Computed values

Compound; Symmetry; Theory; B (HSE06) [GPa]; HSE06 shear modulus G [GPa]; Elastic modulus E at the HSE06 level [GPa]
OsIrSiP7; Pc; HSE06; 176; 120; 294
YAlGeO₅; Pbam; HSE06; 197; 107; 273